ZnCu₂SiSe₃S in Cm / r2SCAN / formation energy -0.53 eV/atom
Ti₃Fe₂Bi₆O₁₈ in Cm / r2SCAN+U / formation energy -2.03 eV/atom
KBaP₃O₉·3H₂O in P1̄ / r2SCAN0 / formation energy -2.05 eV/atom
Ni7Pd3 in C2/m / r2SCAN / formation energy 0.04 eV/atom
VCaO₂ in R3̄m / r2SCANh / formation energy -2.86 eV/atom
WFe15 in Pm-3m / r2SCAN / formation energy 0.03 eV/atom
La3Ni2Ge2 in Immm / r2SCAN / formation energy -0.69 eV/atom
Ga₂Cu₂Te₃S in C2 / r2SCAN / formation energy -0.41 eV/atom
NiZr₂Ge in P2₁/m / r2SCAN / formation energy -0.70 eV/atom
Zn₂Si₂AsP₃ in C2 / r2SCAN+rVV10 / formation energy -0.36 eV/atom
Co₂Mn in P3̄m1 / r2SCAN / formation energy -0.04 eV/atom
Ruddlesden-Popper Al₂La₂SrO₇ / HSE06 / formation energy -3.33 eV/atom
Mg2ZnTe3 in Cmc21 / r2SCAN+rVV10 / formation energy -0.85 eV/atom
Pb₇Ca in Fm3̄m / r2SCAN / formation energy -0.18 eV/atom
In₇Pt₂Nd in I4/mmm / r2SCAN+rVV10 / formation energy -0.61 eV/atom
Al₂Fe₂YB in P4/mmm / r2SCAN / formation energy -0.35 eV/atom